compound & symmetry & case & method & remark & result \\
\hline
amorphous Ga-Zn oxide (Ga:Zn = 2:1) & - & Ga atom (bonded to 4 O; 2.93 Å from the defect) at interstitial H (charge +1; as a hydroxyl; nearest metals Ga at 2.5 Å, Ga at 2.6 Å, Ga at 2.7 Å, Zn at 2.9 Å and Ga at 2.9 Å) & HSE06 on r2SCAN geometries & such values missed their lab check; a learned potential made the glass; includes a lasting rearrangement of the glass & C_Q(⁷¹Ga) 9.9 MHz \\
amorphous ternary oxide containing indium and gallium in a mole ratio of 1 to 2 & - & O atom (bonded to 3 Ga at 1.85 to 1.91 Å), quenched, defect-free, sample ID 7 & r2SCAN meta-GGA & such values missed their lab check; a learned potential made the glass & ¹⁷O quadrupole coupling C_Q (eQV_zz/h) 5.59 MHz; quadrupolar asymmetry parameter η$_{Q}$ 0.16 \\
ordered Hf$_{0.5}$Zr$_{0.5}$O$_{2}$ & Pc & defect pair of interstitial H and a Sr-on-Hf substitution (H$_\text{i}$–Sr$_\text{Hf}$), polar orthorhombic phase, Hf and Zr in alternate (001) planes, charge 0, spin 1/2, about C1 symmetry, nucleus: Hf with 7 O at 2.03 to 2.25 Å, 2.09 Å from the atom with the most spin & PBEsol on HSE06 geometries & this charge is never the stable one; the isotropic part lacks core polarization & isotropic component of the ¹⁷⁷Hf hyperfine tensor -18.3 MHz; dipolar ¹⁷⁷Hf hyperfine coupling constant T (A∥ = a$_{iso}$ + 2T) -0.76 MHz \\
oxygen vacancy in amorphous indium–gallium–magnesium oxide (In:Ga:Mg atomic ratio 1:1:1) & - & Fermi level at the conduction band edge, relative to ½O$_{2}$ & HISS & a learned potential made the glass; not checked against measurements & σ(E$_{f}$) over sites, q = +2 0.67 eV \\
clean Y$_{2}$O$_{3}$(111), bixbyite (D5_3) structure & - & reaction YCl3(CH3CN)* + CH3CN(g) → YCl3(CH3CN)2* at a top Y atom (originally bonded to 5 O), 1.94 nm² supercell & RPBE//r2SCAN+rVV10 & not checked against measurements; a state may be metastable & reaction energy of the ligand's uptake 0.28 eV \\
amorphous GeO2 & - & reaction Ge-O + HCl → Ge-Cl + H-O of one molecule with one Ge-O bond, at one 1.75 Å bond picked as typical, with the attacked Ge bonded to 4 O, and the leaving O to 2 Ge at an angle of 126° to the bond & rev-vdW-DF2 on r2SCAN+rVV10 geometries & the same calculation in r2SCAN+rVV10 missed its lab check on reaction energies; a learned potential made the glass & net reaction energy E$_{rxn}$ (reference: molecule in vacuum and empty glass matrix, negative values favorable) 0.39 eV \\
monoclinic HfO2 & P21/c & Sn on Hf's site next to W on Hf's site, charge -1, spin 1/2, about C1 symmetry & DD-PBE0 on HSE06 geometries & this charge is never the stable one; may be spin-contaminated & total hafnium spin population -0.01 electrons; total oxygen spin population -0.06 electrons; total tin spin population -0.37 electrons; total tungsten spin population 1.44 electrons \\
the second transition state in the aqueous cleavage of the Ge-O bond of Ge(OH)3-OH by OH⁻ & - & 3 further explicit waters, etchant at 1 mol/L, associative path; at this point: Ge-O breaks and 2 H transfers & ωB97M-V/SMD//B3LYP-D4 & - & WBI of the Ge–O bond to the leaving group 0.20; IAO-derived charge of the germanium center 1.73 e; IAO-derived partial atomic charge on the O being displaced -0.78 e \\
C & Fd$\bar{3}$m & substitutional Li impurity (LiC), spin state with total moment 1 μB for defect charge -2 and 0 μB for defect charge -3 & DD-r2SCAN & an unsure charge correction & ΔQ (-2/-3) 0.48 amu^½ Å; max. atomic displacement, -2/-3 0.12 Å \\
4H-CSi & - & Pd-on-C substitution (PdC), polytype 4H, site C_h, charge state 0, N$_{def}$ = 1E20 cm^-3 & HSE06 (partly with r2SCAN force constants) + T-matrix and Boltzmann transport & the same calculation in r2SCAN missed its lab check; from a small supercell, whose images affect the defect strongly & average mass-only phonon-defect scattering rate at 2 THz 1.0 ns⁻¹; average mass-only phonon-defect scattering rate at 3 THz 7.5 ns⁻¹; average mass-only phonon-defect scattering rate at 4 THz 47 ns⁻¹; average mass-only phonon-defect scattering rate at 6 THz 350 ns⁻¹; average mass-only phonon-defect scattering rate at 8 THz 85 ns⁻¹; average mass-only phonon-defect scattering rate at 12 THz 73 ns⁻¹ \\
a shorted capacitor of polar (Pca21) Hf0.5Zr0.5O2 (001) on Ti-ended TiN(111) and under Ta-ended TaN(111) & - & 8 cation planes thick, ordered alloy, rock-salt TiN and rock-salt TaN strained to fit the film, abrupt single-domain model, polarization counted from cubic fluorite, polarized toward the top interface & TASK on r2SCAN+rVV10 geometries & the same calculation in HSE06 missed its lab check & φ$_{Bn}$ at the interface where P points from the electrode into the film 1.27 eV; electron Schottky barrier height with polarization pointing toward the interface 2.15 eV; hole barrier Φ$_{h}$ at the interface with negative bound polarization charge 4.08 eV; E$_{F}$ − E$_{V}$ at the interface that the polarisation points towards 3.21 eV \\
amorphous In-Ga-Zn oxide (In:Ga:Zn = 1:3:2) & - & In atom (with a share of the trapped electrons; neighbours O at 2.20, 2.23, 2.25 and 2.27 Å; nearest metal Ga at 2.69 Å; 4.38 Å from the defect) at interstitial H (charge -1; as a hydroxyl; nearest metals Ga at 2.4 Å, Ga at 2.7 Å, Ga at 2.7 Å, Zn at 2.7 Å and Zn at 2.7 Å) & HSE06 on r2SCAN geometries & such values missed their lab check, which had only other elements; a learned potential made the glass; metals trap two of the electrons, and in HSE06 such forms are almost never as stable as charge +1; includes a lasting rearrangement of the glass & C_Q(¹¹⁵In) -225 MHz; quadrupolar asymmetry parameter η$_{Q}$ 0.74 \\
In-Ga-Zn oxide (amorphous, 1:1:2 metal atomic ratio) & - & Zn atom (bonded to 4 O; 2.34 Å from the defect) at interstitial H (charge -1; as H on metal; nearest metals Ga at 1.7 Å, Zn at 1.8 Å, Zn at 2.3 Å, Ga at 2.4 Å and Ga at 3.5 Å) & r2SCAN meta-GGA & not checked against measurements; a learned potential made the glass; usually not the lowest form at this charge; without the cell's charged background, about 0.2 eV higher per unit of positive charge; with the core hole its sign may differ & Zn 1s XPS binding energy shift (initial-state approximation) referenced to the mean of all Zn sites in the defect-free film -0.32 eV; Zn 1s binding energy shift in the initial-state approximation, relative to the same atom without the defect 0.12 eV \\
hexagonal La$_{2}$O$_{3}$ & - & Ag-on-La substitution (AgLa) & HSE06 hybrid DFT & a further charge may be stable; a lower state may be missing & lowest value of q among the stable charge states -4 e \\
B-doped GaN (P63mc, 1.39% of Ga sites substituted, 6.1×10²⁰ cm⁻³) & - & periodic dopant array, charge state q = 0, cell fixed to the undoped r2SCAN lattice, local symmetry 3m & r2SCAN meta-GGA & not checked against measurements & mean nearest-neighbour distance of boron 1.666 Å; smallest first-neighbour distance around boron 1.665 Å; length of the longest bond between boron and its nearest neighbours 1.670 Å; off-site displacement of the boron atom 0.01 Å; mean nearest-neighbour distance at the substitution site in the pristine host 1.948 Å \\
α-cristobalite SiO2(101) with 4.9 single silanols per nm² & - & Zr atom (bonded to 4 O, and to O of the surface) of intact adsorbed Zr(OiPr)4, coverage 0.61 per nm² & HSE06 ΔSCF on r2SCAN+rVV10 geometries & not checked against measurements; at best metastable, as a reacted form is lower; less sure for a transition metal in a compound & core-level Zr 3d5/2 binding-energy shift (relative to Zr bonded to 4 O in gaseous Zr(OiPr)4) 0.00 eV \\
clean a-Al$_{2}$O$_{3}$ & - & ligand transfer O* + BBr3 → O-BBr2* + Br*, which hands Br to a top Al atom (originally bonded to 3 O), 1.11 nm² supercell & rev-vdW-DF2//r2SCAN+rVV10 & not checked against measurements; one patch of a glass that a learned potential made & adsorption energy of the reactant in the initial state, negative when bound -2.12 eV; product energy with respect to the separated reactants -2.74 eV \\
zinc-blende GaAs & F-43m & As on Ga's site next to Be on Ga's site, charge +1, Cs symmetry, local vibrational mode: the 3rd highest of 3 & r2SCAN meta-GGA & - & harmonic wavenumber 420 cm⁻¹; vibrational wavenumber in the harmonic approximation using a cell with 64 sites and a single k point 412 cm⁻¹ \\
BN & F-43m & Be on B's site next to a vacancy of N, charge +1, spin 1/2, about C3v symmetry, nucleus: B with 4 N at 1.55 to 1.60 Å, 2.4 Å from the atom with the most spin, mean of 6 alike & HSE06 hybrid DFT & - & C$_{Q}$(¹¹B) 0.62 MHz; electric field gradient asymmetry parameter 0.27; Voronoi spin population of the atom 0.006 electrons; spin-up minus spin-down s occupation in the atom's PAW sphere 0.001 electrons; l = 1 component of the spin population in the atom's PAW sphere 0.004 electrons \\
transition state of the gas-phase protolysis TaH3Cp2 + PH3 → TaH2(PH2)Cp2 + H2 & - & singlet pathway & ωB97X-D3(BJ) & - & magnitude of ν$_{imag}$ 429 cm⁻¹; r(Ta–H) for the extra bond linking the two reactants 1.93 Å; Mayer bond order for the additional inter-reactant Ta-H bond 0.28; Hirshfeld fragment charge (first reactant) 0.14 e \\
cubic In$_{2}$O$_{3}$ & - & vanadium-on-In substitution, charge 0, spin 1, on the In site with 6 O at a mean 2.19 Å, about C2 symmetry, nucleus: V with 6 O at 2.02 to 2.15 Å, part of the defect and with the most spin & PBEsol on HSE06 geometries & - & Voronoi spin population of the atom 1.601 electrons \\
Mn(C$_{3}$H$_{2}$O$_{4}$)$_{2}$(H$_{2}$O)$_{2}$²⁻ ion in water solution & - & octahedral, sextet, ligand bound by 4 carboxyl O; ligand, in any protonation state: malonate & ωB97M-V/SMD//B3LYP-D4 with no outer waters & - & Wiberg bond order, Mn–carboxyl O (minimum) 0.18; maximum Mn–O(carboxyl) Wiberg bond index (WBI) 0.19; Mn–OH2 Wiberg bond index 0.12 \\
InGaZnO$_{4}$ in a low-density amorphous state at 4.75 g/cm³ & - & 10 O atoms (those within 4 Å of the defect) at an O vacancy (charge 0; the missing O was bonded to 2 In and 1 Ga; nearest metals Ga at 1.4 Å, In at 2.0 Å, In at 2.0 Å, Ga at 3.1 Å and Zn at 3.1 Å) & r2SCAN meta-GGA & not checked against measurements; a learned potential made the glass & site-averaged initial-state O 1s CLBE shift relative to the same sites without the defect -0.16 eV \\
ScF$_{3}$(100) slab at its fivefold-coordinated site & - & ligand transfer F* + SOCl2 → Cl* + SOFCl, which hands Cl to a top Sc atom (originally bonded to 5 F), 1.62 nm² supercell & transition-state theory on ωB97M-V//r2SCAN+rVV10 & r2SCAN+rVV10 missed its lab check on barriers; a lower path may exist; the products lie above the transition state & log10 of the rate per vacant site in s⁻¹ for barrier crossing from the gas phase, 1 Torr and 250 °C 2.2; log10 of the rate per vacant site in s⁻¹ for barrier crossing from the gas phase, 1 Torr and 350 °C 1.9; log10 of the surface reaction rate constant in s⁻¹ at 150 °C, from the adsorbed state 0.1; log10 of the surface reaction rate constant in s⁻¹ at 250 °C, from the adsorbed state 2.4; log10 of the surface reaction rate constant in s⁻¹ at 350 °C, from the adsorbed state 4.0 \\